DFT results

RPBE ΔSCF on r2SCAN+rVV10 geometries predicts that a surface Ta atom (bonded to 10 Ta, and to Cl of the adsorbate; 0.1 Å above the adsorbate-free surface's top heavy atom; one of 6 alike) beside the adsorbed product of the step TiCl3* → TiCl2* + Cl* (earlier: TiCl4 dissociates at its bond to Cl) on bare Ta(110) (coverage 0.81 per nm²) (remark: its lab check passed, but had no case like this; may be in another magnetic state; the product may have lower forms) has a Ta 4f7/2 core-level binding energy relative to EF (calibrated against one experimental peak) of 22.06 eV and a Ta 4f7/2 chemical shift referenced to the substrate's own Ta 4f7/2 line of 0.49 eV.
RPBE ΔSCF on r2SCAN+rVV10 geometries gives a surface Ta atom (bonded to 5 N, and to Cl and Mo of the adsorbate; 0.5 Å below the adsorbate-free surface's top heavy atom; one of 2 alike) beside reacted MoOCl4 (split into Cl4Mo (on N and Ta) and O (on Ta)) on bare cubic TaN(100), distorted (coverage 0.65 per nm²) (remark: its lab check passed, but had no case like this; the thin slab distorts; the surface is metastable, as it has a lower form; the slab is probably too thin, so it may be 0.4 eV off; its calibration, in a metal, may not carry over; other products may be lower) a Ta 4f7/2 core-level binding energy relative to EF (calibrated against one experimental peak) of 23.94 eV.